Ni2AuSn (Fm-3m) by r²SCAN+SOC => density of states within about 0.2 eV of the Fermi level 0.505 states/eV per atom
YCo2Si2 (I4/mmm) by WC => density of states within about 0.2 eV of the Fermi level 0.570 states/eV per atom
Mo2PtS6 (C2/m), at the lattice parameters of Sn2PtS6 by rVV10 => density of states within about 0.2 eV of the Fermi level 0.477 states/eV per atom
1T-palladium diselenide by r²SCAN+rVV10 => density of states within about 0.2 eV of the Fermi level 0.383 states/eV per atom, mean Fermi velocity 5.489 10⁵ m/s
TiAl2 (Cmmm), -3% equibiaxial strain in (100) by AM05 => density of states within about 0.2 eV of the Fermi level 0.466 states/eV per atom, energy relative to the unstrained cell 22.18 meV/atom, mean in-plane stress, positive in tension -7.947 GPa
CaCu4Tl (F-43m) by mBEEF => density of states within about 0.2 eV of the Fermi level 0.456 states/eV per atom
Mo2TiS3Se3 (P3m1), at the lattice parameters of Hf2TiS3Se3 by r²SCAN+rVV10 => density of states within about 0.2 eV of the Fermi level 0.480 states/eV per atom
Y2ZnSi (Amm2), at the lattice parameters of Y2ZnAl by DFT-PBEsol => density of states within about 0.2 eV of the Fermi level 1.203 states/eV per atom, mean Fermi velocity 2.464 10⁵ m/s, Drude plasma energy (mean over directions) 3.418 eV, resistivity times mean free path, ρλ (mean over directions) 13.84 10⁻¹⁶ Ω m²
MgZnSn (P63mc) by hybrid DFT (HSE06) => density of states within about 0.2 eV of the Fermi level 0.232 states/eV per atom
Hf3Ru2Au (P4/mmm), at the lattice parameters of Hf3Ru2Cu by WC => density of states within about 0.2 eV of the Fermi level 0.481 states/eV per atom
Ba2MgInZn2Ga4 (C222), -1.5% biaxial strain in the (001) plane by TASK (remark: doubtful) => density of states within about 0.2 eV of the Fermi level 0.361 states/eV per atom
La2ZnGe (Fm-3m) by AM05 => density of states within about 0.2 eV of the Fermi level 0.664 states/eV per atom, mean Fermi velocity 3.811 10⁵ m/s